| Formula | Space group | Theory | Formation enthalpy [eV atom⁻¹] |
|---|---|---|---|
| orthorhombic Nb₂S | Cmcm | r2SCAN+D4 | -0.81 |